Calculated properties

Crystal & Functional & Remark & log10 of the thermal desorption rate constant k$_{des}$ in s⁻¹ at 200 °C & log10 of the thermal desorption rate constant k$_{des}$ in s⁻¹ at 300 °C & log10 of the thermal desorption rate constant k$_{des}$ in s⁻¹ at 400 °C \\
\hline
AlI at Al-terminated ZrAl$_3$(110) (D0₂₃ phase) & detailed balance with unit sticking on optB88-vdW//rev-vdW-DF2 & the same calculation in rev-vdW-DF2 missed its lab check on binding energies & -3.8 & -0.4 & 2.0 \\
Al(CH$_3$)$_3$ on Al/Ru-terminated RuAl(110) & detailed balance with unit sticking on r2SCAN+rVV10//rev-vdW-DF2 & the same calculation in rev-vdW-DF2 missed its lab check on binding energies; the slab's lower magnetic state isn't used & -4.0 & -0.2 & 2.5 \\